{"compound": "Zr2NbTaN4", "space_group": "Pmm2", "method": "PET-OMat-S (machine-learned potential)", "B0 [GPa]": 269}
{"compound": "TaRu2Cu", "space_group": "Fm-3m", "method": "PET-OMAD-S (machine-learned potential)", "B0 [GPa]": 240}
{"compound": "TiMnCoSn", "space_group": "F-43m", "method": "PBEsol", "B0 [GPa]": 198}
{"compound": "RePt5", "space_group": "Cmmm", "method": "PBEsol", "B0 [GPa]": 303}
{"compound": "HgZn4SSe4", "space_group": "R3m", "method": "CAM-B3LYP", "B0 [GPa]": 63}
{"compound": "MgAg2TiS4", "space_group": "I-42m", "method": "PBEsol", "B0 [GPa]": 66}
{"compound": "BeCuAs", "space_group": "R-3m", "method": "PBEsol", "B0 [GPa]": 107}
{"compound": "Pb2CdO2I2", "space_group": "C2/m", "method": "LDA", "B0 [GPa]": 35}
{"compound": "ScAlO3", "space_group": "P21/m", "experimental value": "ScAlO3 (orthorhombic perovskite, Pnma): bulk modulus = 218 GPa (298 K)", "method": "r2SCAN", "B0 [GPa]": 161}
{"compound": "Mg2ScWSO5", "space_group": "P1", "method": "PET-OMAD-S (machine-learned potential)", "B0 [GPa]": 142}
{"compound": "Sr3Bi2", "space_group": "R-3", "method": "PET-OMat-S (machine-learned potential)", "B0 [GPa]": 25}
{"compound": "Ti3NiRh2", "space_group": "P4/mmm", "method": "PBEsol", "B0 [GPa]": 198}
{"compound": "V2Ag", "space_group": "Fmmm", "method": "PBEsol", "B0 [GPa]": 162}
{"compound": "Zr2NbMoC3", "space_group": "R3m", "method": "PBEsol", "B0 [GPa]": 232}
{"compound": "Cs2SrMgBi2", "space_group": "P-4m2", "method": "PBEsol", "B0 [GPa]": 17}
{"compound": "Fe2Se3", "space_group": "R-3c", "method": "PBEsol", "B0 [GPa]": 134}